Calculated properties

* B diffusion along the Σ19 (116)[1-10] symmetric tilt grain boundary in bcc Mo: r2SCAN (remark: this method missed its lab check) Arrhenius activation energy for diffusion along [1-10], including any point-defect formation term 1.37 eV
* lattice diffusion of Sn in Cu: PBEsol (remark: the same calculation in r2SCAN missed its lab check) activation enthalpy of diffusion, including any defect formation enthalpy 1.78 eV
* Sn diffusion in bulk hcp Ru: r2SCAN (remark: this method missed its lab check) activation enthalpy of diffusion, including any defect formation enthalpy 4.78 eV
* silver diffusion along the CSL heterointerface of Ru(0001) and Ti-terminated TiN(111), lattices matched 16:13 by surface cells, in-plane rotation 13.9°, TiN lattice strained to fit by 0.3% and 0.3%: r2SCAN (remark: this method missed its lab check; an idealized interface) Arrhenius activation energy for diffusion along [2-1-10], including any point-defect formation term 3.79 eV, Arrhenius activation energy for diffusion along [01-10], including any point-defect formation term 3.79 eV, change in diffusion activation energy from bulk to boundary (direction of lowest activation energy) -1.00 eV, segregation-corrected activation energy difference, Qgb + E_seg − Q_bulk (easiest direction) -1.75 eV
* lattice diffusion of O in Ir: PBEsol (remark: the same calculation in r2SCAN missed its lab check) activation enthalpy of diffusion, including any defect formation enthalpy 2.65 eV
* O migration in bulk fcc Au: r2SCAN (remark: this method missed its lab check) activation enthalpy of diffusion, including any defect formation enthalpy 0.57 eV
* GB diffusion of Ta in the Σ5 (210)[001] symmetric tilt GB of fcc Rh: RPBE (remark: the same calculation in r2SCAN missed its lab check) Arrhenius activation energy for diffusion along [001], including any point-defect formation term 2.05 eV, Arrhenius activation energy for diffusion along [1-20], including any point-defect formation term 2.26 eV, change in diffusion activation energy from bulk to boundary (direction of lowest activation energy) -1.40 eV, segregation-corrected activation energy difference, Qgb + E_seg − Q_bulk (easiest direction) -1.49 eV